* Nb grain-boundary diffusion in the Σ = 11 (113)[11̄0] symmetric tilt GB of FCC Ir: DFT (r2SCAN) (remark: this method missed its lab check) Nb_Ir–V_Ir pair migration barrier along [11̄0] 1.53 eV, Nb_Ir–V_Ir pair migration barrier along [332̄] 2.58 eV